Simulation summary

## gas-phase dissociative ionization e⁻ + Zn(vinyl)2 → Zn(vinyl) + C2H3⁺ + 2 e⁻
B2GP-PLYP-D3(BJ)//ωB97X-D3(BJ) results
remark: not checked against measurements
thermodynamic threshold energy at 0 K: 12.08 eV

## dissociative electron attachment to gas-phase InCl2Br yielding InCl2⁻ + Br
B2GP-PLYP-D3(BJ)//ωB97X-D3(BJ) results
remark: not checked against measurements
thermodynamic threshold energy at 0 K: -0.19 eV

## the gas-phase ion-pair formation e⁻ + InMeBr2 → InBr2⁻ + CH3⁺ + e⁻
ωB97M-V//ωB97X-D3(BJ) results
remark: not checked against measurements
thermodynamic threshold energy at 0 K: 9.07 eV

## gas-phase dissociative electron attachment e⁻ + SiMe3(SMe) → SiMe2(SMe)⁻ + CH3
r²SCAN-D4//ωB97X-D3(BJ) results
remark: not checked against measurements
thermodynamic threshold energy at 0 K: 2.41 eV